Simulation summary

- In4GaPAs4 in Imm2: PET-OMat-S (machine-learned potential) minimum optical phonon frequency ω_min at the Γ point (imaginary modes negative) 44.55 cm^-1
- KGaGeSe3S in P1: HISS highest zone-center phonon frequency of the computed cell 400.2 cm^-1, alloy formation enthalpy from the I-4 parent compounds KGaGeS4 and KGaGeSe4 2.614 meV atom⁻¹
- NaBaBi in F-43m: PBEsol+D3(BJ) (remark: doubtful) minimum optical phonon frequency ω_min at the Γ point (imaginary modes negative) 104.3 cm^-1
- ordered AlP0.5As0.5 in R3m: SCAN mean atomic volume 21.6 Å³ per atom
- Ag7Sn in Fm-3m, +1.5% biaxial strain in the (111) plane: r²SCAN minimum optical phonon frequency ω_min at the Γ point (imaginary modes negative) 56.33 cm^-1
- Sr2ZnCd3Ge2Si2 in C2: PET-OMAD-S (machine-learned potential) mean atomic volume 21.6 Å³ per atom
- Zr8AgAuIn2 in C2/m, +3% biaxial strain in the (001) plane: optB88-vdW density of states N(E) averaged over approximately EF ± 0.4 eV 1.039 states/eV per atom
- Ba2Cu3S5 in Cmmm, +3% biaxial strain in the (001) plane: r²SCAN mean atomic volume 25.0 Å³ per atom
- GaAl2B2N5 in R3m: r²SCAN (remark: without LO-TO splitting) highest optical phonon frequency at Γ 1190 cm^-1
- Li2Ga2Se3Te in C2, +2% biaxial strain in the (010) plane, other dimensions held: r2SCAN+D3(BJ) calculated Eg^dir 2.369 eV
- Ag8Al in I4/mmm, -3% biaxial strain in the (110) plane: SevenNet-l3i5 (machine-learned potential) mean atomic volume 17.4 Å³ per atom
- MgLu2Zn in Fm-3m: r²SCAN resistivity ρ at 300 K 37.4 uOhm cm